DFT results

- Hf4AuZnC2(11-20) (P-6m2), slab thickness = 8.1 Å: PBEsol surface energy σ 2.1 J/m2
- RuNi3Al4 (P4/mmm), (110) surface, 8.3 Å film: PBEsol surface energy σ 1.9 J/m2
- manganese dicyanamide (P42/mnm): PBEsol+U (remark: not the ground state) calculated max. energy gap near EF 3.745 eV, calculated occupied-unoccupied gap 3.745 eV
- Sr2IrGa2 (C2/m), neutral Sr vacancy defect (next to 5 Ga and 3 Ir), 30-atom supercell, referenced to the pure elements: r2SCAN E_f 2.4 eV
- V4Rh5(100) (I4/mmm), slab thickness = 8.0 Å: PET-OMat-S (machine-learned potential) surface energy σ 2.4 J/m2
- CuAl7 (P1): LDA DOS within ~0.4 eV of EF 0.349 states/eV per atom
- Rb2NiCl5(100) (I4mm), slab thickness = 10.5 Å: HISS conduction band minimum below the vacuum level 6.1 eV
- ZnGa2S2TeSe (P1): HSE06 atomic volume 24 Å³/atom
- Ca3Cu2Zn2P4 (P-3m1), Sb substituting for P (3-fold site), 1/12 substitution: r2SCAN+D3(BJ)-ATM substitutional energy 1.1 eV
- MgHf2Ni4Al (P-3m1): SevenNet-l3i5 (machine-learned potential) E_f -0.5 eV atom⁻¹
- Sc4AsTe4 (I4/m): r2SCAN DOS within ~0.4 eV of EF 0.418 states/eV per atom, shear modulus (VRH average) 35.31 GPa, Young's modulus (Voigt–Reuss–Hill average) 86.44 GPa, elastic stiffness constant C11 107.9 GPa, elastic stiffness constant C12 19.30 GPa, elastic stiffness constant C13 21.80 GPa
- ZnPSeS2, neutral antisite Se on the S sublattice in a sheet, supercell of 30 atoms: HLE16 conduction band minimum below the vacuum level 5.1 eV
- SrAg2InGa (Imm2), neutral native Ga interstitial, supercell of 25 atoms: r2SCAN maximum host-atom displacement 2.443 Å
- V2AgO6(100) (P-1), slab thickness = 13.8 Å: HSE06 calculated band-gap energy 1.6 eV
- ZrTa8Nb2 (C2/m): r2SCAN unit-cell edge length a 17.05 Å, unit cell dimension b 3.315 Å, lattice parameter c 7.458 Å, ρ 14.11 g/cc, mean nearest-neighbor separation 2.837 Å, angle β between the conventional lattice vectors a and c 105.6 deg
- Mg2Zn3Se2Te3 (R3m), (11-20) surface, 4.3 Å film: HISS+SOC IP 6.2 eV
- pentaniobium trisilicide (P63/mcm), Ni substituting for Si, 1/12 substitution: r2SCAN DOS within ~0.4 eV of EF 0.646 states/eV per atom
- Sc5Ge3 (P63/mcm), Ti substituting for Sc (8-fold site), 1/20 substitution: r2SCAN unit-cell edge length a 7.920 Å, lattice parameter c 5.856 Å, average distance from the impurity site to the 8 nearest atoms 2.817 Å, change in cell volume per atom -1.180 %
- RhAg7 (Fm-3m), neutral Rh vacancy defect, 32-atom host supercell, Ag-rich regime: HSE06 (remark: doubtful: it includes the strain energy of another functional's geometry) E_f 1.1 eV
- ordered Cs0.2Rb0.8F(010) (C2/m), slab thickness = 8.0 Å: optPBE-vdW calculated band-gap energy 3.9 eV
- GaPSe3Te (P1), Al substituting for Ga, 1 in 6: r2SCAN calculated max. energy gap near EF 1.241 eV, calculated occupied-unoccupied gap 1.241 eV
- ZrNi6Si4 (P-6m2): PET-OMat-S (machine-learned potential) E_f -0.7 eV atom⁻¹
- Au5In (P4/mmm): r2SCAN+SOC DOS within ~0.4 eV of EF 0.328 states/eV per atom
- YHf2N3 (P-3m1): PBEsol atomic volume 12 Å³/atom